- rutile SnO$_{2}$, Zn dopant on a Sn site, charge +2, spin 2, about C2v symmetry, nucleus: Sn with 6 O at 2.00 to 2.16 Å, 2.16 Å from the atom with the most spin, mean of 2 alike: DFT-HSE06 (remark: a lower, rearranged state exists; the isotropic part lacks core polarization) isotropic component of the tin-119 hyperfine tensor 37.5 MHz, axial component b of the tin-119 hyperfine tensor (A∥ = A$_{iso}$ + 2b) 1.56 MHz